Simulation summary

Task: estimate the r2SCAN+U+rVV10 result for rhombohedral PdMn3O8 (space group R-3m).
Answer: G 51.2 GPa, Young's modulus 126 GPa, Poisson ratio (ν) 0.24, ρ 5.15 g cm⁻³, B 47.5 GPa and A_U 10

Q: What does r2SCAN+rVV10 give for Sr5Ag2Bi5 (space group C2/m)?
A: The G is 20.1 GPa, the Young's modulus is 51.3 GPa, the Poisson ratio (ν) is 0.27, the ρ is 7.16 g cm⁻³, the B is 36.3 GPa and the A_U is 0.76.

Q: What does DFT-r2SCAN give for tetragonal ZrMgN2 (space group I41/amd)?
A: The G is 142 GPa, the Young's modulus is 345 GPa, the Poisson ratio (ν) is 0.21, the ρ is 5.21 g cm⁻³, the B is 193 GPa and the A_U is 0.33.

Q: What does DFT-r2SCAN give for Mg4MnN4 (space group P-1)?
A: The G is 60.6 GPa, the Young's modulus is 158 GPa, the Poisson ratio (ν) is 0.30, the ρ is 3.37 g cm⁻³, the B is 132 GPa and the A_U is 0.83.